Computed values

KV2Br2Cl4 (C2) by r2SCAN → mean bond length at the Cl site for 2-fold coordination 2.421 Å, mean bond length at the Br site for 2-fold coordination 2.611 Å
TiAlBr5Cl (P1) by r2SCAN → mean bond length at the Cl site for 2-fold coordination 2.415 Å